Simulation summary

Q: What does r2SCAN give for the BiMg₂O₄ (311) surface (No. 227)?
A: The surface energy is 0.91 J/m2.

Task: estimate the HSE06 with spin-orbit coupling where it matters, over all directions result for SnWO4 (Pnna).
Answer: electron effective mass 1.39 m_e

Q: What does r2SCAN give for Sc₆Te₃Se₂ (No. 12)?
A: The computed band gap is 0.00 eV.

Q: What does r2SCAN+U give for the BaSrNiWO₆ (331) surface (No. 216) (remark: may be polar)?
A: The surface energy is 1.26 J/m2.